Computed values

crystal  symmetry  functional  remark  alloy formation enthalpy from the Cmmm parent compounds HfSnO4 and ZrSnO4 [meV per atom]
HfZrSn2O8  No. 71  LDA  doubtful: it includes the strain energy of another functional's geometry  0.183